| crystal | case | method | remark | electron barrier (mean of both interfaces) [eV] | hole barrier (mean of both interfaces) [eV] |
|---|---|---|---|---|---|
| shorted capacitor of monoclinic (P21/c) Hf₀.₅Zr₀.₅O₂ (001) between Ta-ended TaN(111) electrodes | 8 cation planes thick, ordered alloy, clamped to the polar phase's lattice, twofold axis a along the polar phase's long axis, rock-salt TaN strained to fit the film, abrupt single-domain model | HSE06 band edges on the r²SCAN+rVV10 line-up | this method missed its lab check | 0.83 | 4.63 |